[r2SCAN+rVV10] trigonal Cl2 Sn2 Te1 (space group P-3m1): formation energy = -0.76 eV per atom